{"compound": "gaseous NF2Cl", "system": "name: chlorodifluoroamine", "method": "G0W0@ωB97X-D3(BJ)//ωB97X-D3(BJ)", "remark": "not checked against measurements", "negative of the energy of occupied level 9 relative to vacuum, counted from the highest, degenerate levels grouped [eV]": 20.5, "negative of the energy of occupied level 10 relative to vacuum, counted from the highest, degenerate levels grouped [eV]": 24.8, "negative of the energy of occupied level 11 relative to vacuum, counted from the highest, degenerate levels grouped [eV]": 29.2, "negative of the energy of occupied level 12 relative to vacuum, counted from the highest, degenerate levels grouped [eV]": 38.7, "negative of the energy of occupied level 13 relative to vacuum, counted from the highest, degenerate levels grouped [eV]": 41.1}